First-principles data

adsorbed SiF on Ru(0001) by rev-vdW-DF2 → minimum adsorbate–surface Si–Ru distance 2.36 Å, r(F–Si) within the adsorbate 1.60 Å